DFT results

PtSTe/Mo0.25W0.75S2 vdW heterojunction by HSE06 with r2SCAN's spin-orbit shift => calculated bandgap of Mo0.25W0.75S2 2.05 eV, calculated bandgap of PtSTe 1.23 eV
MoO3/CdI2 vdW heterojunction by HSE06 with r2SCAN's spin-orbit shift (remark: unreliable, as it has next to no gap) => calculated bandgap of CdI2 3.12 eV, calculated bandgap of MoO3 3.04 eV
WTeSe on ZrSe2 by HSE06 with r2SCAN's spin-orbit shift => calculated bandgap of ZrSe2 1.08 eV, calculated bandgap of WTeSe 1.49 eV
HfS2 on PtO2 by HSE06 with r2SCAN's spin-orbit shift => calculated bandgap of PtO2 3.43 eV, calculated bandgap of HfS2 2.01 eV